{"formula": "Zn4MgO5", "sg": "#12", "xc": "DFT (r2SCAN)", "remark": "doubtful", "hole mass (harmonic mean over directions) [m_e]": 0.892}